crystal; symmetry; functional; result; measured
PbEuTe2; P4/mmm, No. 123; r²SCAN+rVV10; ab-plane hole mass 6.2 m_e; -
scheelite-type LiBiMo2O8; I-4, No. 82; r2SCAN; ab-plane hole mass 1.0 m_e; -
Ba3YMo2O9; C2/m; r²SCAN+U; "mh* along b 5.1 m_e; mh* along a 10 m_e"; -
C9H13N3O; P-1, No. 2; r²SCAN+rVV10; "effective hole mass 29° away from the [1−10] direction 18 m_e; mh* (36° from a*) 31 m_e"; -
Bi3SbO7; P-1, No. 2; r2SCAN; "mh* (5° from a*) 2.5 m_e; effective hole mass 4° away from the [01−1] direction 3.3 m_e; effective hole mass 5° away from the [011] direction 5.2 m_e"; -
BaYF5; P21/m; r2SCAN; "mh* along b 1.6 m_e; hole effective mass along [10−1] 5.9 m_e"; -
CsAcPdO3; C2/m, No. 12; r2SCAN; "mh* along b 1.3 m_e; c-axis hole effective mass 4.6 m_e"; -
Er2NCl3; C2/m, No. 12; r²SCAN+rVV10; mh* along b 0.81 m_e; -
ordered Mg0.125Zn0.875O; Cm, No. 8; r2SCAN; "mh* along b 1.8 m_e; effective mass of holes along c* 1.8 m_e; mh* along a 3.1 m_e"; -
CaSn2F6; C2/c, No. 15; r2SCAN; "mh* along b 0.79 m_e; effective hole mass 4° away from the [10−1] direction 2.0 m_e; effective hole mass 28° away from the [101] direction 4.9 m_e"; -
C16H18ClNO2; P21, No. 4; r²SCAN+rVV10; mh* along b 26 m_e; -
lead sulfide; I4/mmm, No. 139; r²SCAN+rVV10; "ab-plane hole mass 0.20 m_e; c-axis hole effective mass 1.1 m_e"; PbS (Fm-3m): hole mass 0.1 m_e
RbGaP4O12; C2/m, No. 12; r2SCAN; "hole eff. mass (10° from c) 5.3 m_e; mh* (10° from a*) 17 m_e; mh* along b 30 m_e"; -
LiZnAlF6; P-31c, No. 163; r2SCAN; "ab-plane hole mass 12 m_e; c-axis hole effective mass 23 m_e"; -
Sr4O(SeO3)Se2; Pm, No. 6; r2SCAN; "mh* along a 0.36 m_e; mh* along b 8.1 m_e; effective mass of holes along c* 38 m_e"; -
Li6CrF12; R-3, No. 148; r2SCAN; "ab-plane hole mass 12 m_e; c-axis hole effective mass 8.0 m_e"; -